Calculated properties

| Crystal | Space group | Functional | Remark | Energy of mixing from Tl2LiAgBr2Cl2 and Tl2LiAgI2Cl2 in the Pmm2 structure [meV/atom] |
|---|---|---|---|---|
| Tl2LiAgIBrCl2 | Pmm2 | vdW-DF-cx | doubtful: the cell and its end members may not have kept one structure | -3.819 |